Computed values

compound & system & theory & remark & atomic s spin population ρ_s in the PAW sphere [electrons] & p contribution to the atom's net spin in its projector augmented-wave (PAW) sphere [electrons] & l = 2 spin population in the atom's PAW augmentation sphere [electrons] \\
\hline
a-InGaZnO4 model prepared by cooling at 3 K/ps & Ga atom (neighbours O at 1.82, 1.86, 1.86 and 1.96 Å; nearest metal In at 3.01 Å; 2.01 Å from the defect) at an O vacancy (charge +1; the missing O was bonded to 1 In, 1 Ga and 2 Zn; nearest metals In at 1.7 Å, Ga at 2.0 Å, Zn at 2.3 Å, Zn at 2.6 Å and Ga at 3.5 Å) & r2SCAN & a learned potential made the glass; this form is never the stable one in HSE06 & -0.002 & -0.001 & 0.004 \\